At the Boltzmann equation in PET-MAD, on a structure that the potential relaxed and DFT didn't level, Ag1 Sb1 Se2 (space group #113) (temperature: 300) shows a mean width of the phonons, as a share of their frequency, at 300 K by the Boltzmann equation in a learned potential of 8.74 %.
According to r2SCAN with the gap of HSE06, with independent particles, ordered In0.5Ga0.5SeCl (space group #4) has a film's extinction coefficient k at 193 nm of 1.00 and a film's refractive index n at 193 nm of 2.21.
According to DFT (r2SCAN), a (1 3 1)-oriented C1 S2 Sc3 surface (space group #12) has a surface energy of 0.9 J/m².
At the hybrid DFT (HSE06) level, Ba2 Hf1 O4 (space group #139) shows a volume of 17 Å³ per atom.
According to r2SCAN+rVV10, Ca2 I2 Se4 Y3 (space group #164) has a formation energy of -2.0 eV per atom.
According to Boltzmann transport in two models of scattering (r2SCAN's bands fitted to HSE06's, with spin-orbit coupling), Cd1 Sb2 (space group #98) (temperature: 600, bands: hse06, doping: 19) has a two-signed Seebeck coefficient at 600 K of -32 μV/K.
According to Boltzmann equation in r2SCAN+rVV10, with Be's mass set to 14, Be2 C3 Si2 (space group #119) (temperature: 300, grain: 20, mass of: Be, mass: 14.0) has a share of the lattice thermal conductivity that is tunnelling between modes at 300 K by the Boltzmann equation in r2SCAN, with one element's mass changed of 0.45 %, a share of the heat-carrying phonons' scattering that is by four-phonon collisions at 300 K by the Boltzmann equation in r2SCAN, with one element's mass changed of 2.0 %, a free path beyond which half of the heat is carried at 300 K by the Boltzmann equation in r2SCAN, with one element's mass changed of 114.6 nm, a lattice thermal conductivity along a at 300 K by the Boltzmann equation in r2SCAN, with one element's mass changed of 70.99 W/(m K), a lattice thermal conductivity along b at 300 K by the Boltzmann equation in r2SCAN, with one element's mass changed of 70.99 W/(m K) and a lattice thermal conductivity along c at 300 K by the Boltzmann equation in r2SCAN, with one element's mass changed of 50.41 W/(m K).
According to G0W0 from HSE06 with spin-orbit coupling, YAuPb (space group F-43m) (start: HSE06) has a margin of the class by G0W0 of 0.21 eV and an inversion energy by G0W0 (negative if inverted) of -0.21 eV.